According to r²SCAN, with independent particles, perovskite PbRuO3 (space group Pnma) has a film's extinction coefficient k at 248 nm of 1.26 and a film's refractive index n at 248 nm of 2.60.
According to r²SCAN+rVV10 with the gap of HSE06, with independent particles, PbHoCuSe3 (space group Pnma, orthorhombic) has a film's extinction coefficient k at 248 nm of 2.13 and a film's refractive index n at 248 nm of 2.69.
According to r²SCAN with the gap of HSE06, with independent particles, Bi2Al4O9 (space group Pbam, orthorhombic) has a film's extinction coefficient k at 248 nm of 0.07 and a film's refractive index n at 248 nm of 2.47.
At the r²SCAN+rVV10, with independent particles level, Ru2Zn3Sn2 (space group Pnma, orthorhombic) shows a film's extinction coefficient k at 248 nm of 2.82 and a film's refractive index n at 248 nm of 2.61.
According to r²SCAN+rVV10, with independent particles, BiScTe2 (space group R-3m, rhombohedral) has a film's extinction coefficient k at 248 nm of 1.84 and a film's refractive index n at 248 nm of 1.76.
According to r²SCAN, with independent particles, ReAl12 (space group Im-3, cubic) has a film's extinction coefficient k at 248 nm of 3.28 and a film's refractive index n at 248 nm of 1.15.
According to r²SCAN+U, with independent particles, IrVO5 (space group C2/c) has a film's extinction coefficient k at 248 nm of 1.31 and a film's refractive index n at 248 nm of 2.16.
At the r²SCAN+rVV10, with independent particles level, LuBiSe2 (space group R-3m, rhombohedral) shows a film's extinction coefficient k at 248 nm of 1.50 and a film's refractive index n at 248 nm of 1.50.
According to r²SCAN, with independent particles, Tl5PbBi2 (space group Pbam, orthorhombic) has a film's extinction coefficient k at 248 nm of 2.46 and a film's refractive index n at 248 nm of 0.75.
At the r²SCAN, with independent particles level, Ba3Ti3O8 (space group C2/m, monoclinic) shows a film's extinction coefficient k at 248 nm of 1.16 and a film's refractive index n at 248 nm of 2.34.
According to r²SCAN+U with the gap of HSE06, with independent particles, gallium vanadate (GaVO4) (space group C2/m, monoclinic) has a film's extinction coefficient k at 248 nm of 0.42 and a film's refractive index n at 248 nm of 2.88.
At the r²SCAN with the gap of HSE06, with independent particles level, ordered Mg0.25Zn0.75O (space group Cm, monoclinic) shows a film's extinction coefficient k at 248 nm of 0.29 and a film's refractive index n at 248 nm of 1.91.
According to r²SCAN, with independent particles, Ni5Os2 (space group C2/c, monoclinic) has a film's extinction coefficient k at 248 nm of 2.67 and a film's refractive index n at 248 nm of 1.15.
According to r²SCAN with the gap of HSE06, with independent particles, GdTaO4 (space group P2/c) has a film's extinction coefficient k at 248 nm of 0.00 and a film's refractive index n at 248 nm of 2.33.
According to r²SCAN, with independent particles, Gd3GaO (space group Pm-3m) has a film's extinction coefficient k at 248 nm of 1.91 and a film's refractive index n at 248 nm of 1.68.
At the r²SCAN, with independent particles level, CaHf3N4 (space group C2/m, monoclinic) shows a film's extinction coefficient k at 248 nm of 0.93 and a film's refractive index n at 248 nm of 2.39.
According to r²SCAN+U with the gap of HSE06, with independent particles, Mg3V4(PO4)6 (space group P-1, triclinic) has a film's extinction coefficient k at 248 nm of 0.16 and a film's refractive index n at 248 nm of 2.01.
According to r²SCAN, with independent particles, Ni3AlO6 (space group P-3m1, trigonal) has a film's extinction coefficient k at 248 nm of 1.34 and a film's refractive index n at 248 nm of 1.83.
At the r²SCAN, with independent particles level, Ba6Cd2Zn (space group Fmmm, orthorhombic) shows a film's extinction coefficient k at 248 nm of 1.48 and a film's refractive index n at 248 nm of 0.81.
At the r²SCAN+rVV10, with independent particles level, Ga2SnBi2 (space group I4/mmm, tetragonal) shows a film's extinction coefficient k at 248 nm of 2.77 and a film's refractive index n at 248 nm of 0.48.
At the r²SCAN, with independent particles level, Fe6Ge2B (space group P-62m, hexagonal) shows a film's extinction coefficient k at 248 nm of 1.99 and a film's refractive index n at 248 nm of 2.33.
At the r²SCAN+rVV10, with independent particles level, TmAsSe (space group P4/nmm, tetragonal) shows a film's extinction coefficient k at 248 nm of 1.95 and a film's refractive index n at 248 nm of 2.67.
At the r²SCAN, with independent particles level, WPd12 (space group Im-3, cubic) shows a film's extinction coefficient k at 248 nm of 2.30 and a film's refractive index n at 248 nm of 1.32.
According to r²SCAN, with independent particles, bct indium has a film's extinction coefficient k at 248 nm of 2.47 and a film's refractive index n at 248 nm of 0.20.